Calculated properties

* LaTaO4 (Cmc21), +4.5% shear strain between [100] and [010]: DFT-r2SCAN avg. NN distance r_NN 2.019 Å, smallest first-neighbour distance of lanthanum 2.383 Å, longest La–neighbour distance in the first coordination sphere 3.042 Å
* LaScAl2O6 (P4/mmm), on the lattice of LaLuAl2O6: DFT-PBE avg. NN distance r_NN 2.008 Å, mean distance between the scandium site and the 12 closest atoms 2.609 Å